DFT results

## amorphous ternary oxide containing indium and zinc in a mole ratio of 1 to 5, O atom (of a hydroxyl; neighbours Zn at 2.02 Å (which has 4 O), Zn at 2.04 Å (4 O), Zn at 2.20 Å (5 O); H at 0.972 Å; 0.97 Å from the defect) at interstitial H (charge +1; as a hydroxyl; nearest metals Zn at 2.4 Å, Zn at 2.4 Å, Zn at 2.6 Å, Zn at 2.7 Å and Zn at 2.7 Å)
LAK on r2SCAN geometries results
remark: such values missed their lab check; a learned potential made the glass
¹⁷O C_Q: -6.70 MHz
EFG asymmetry parameter η: 0.44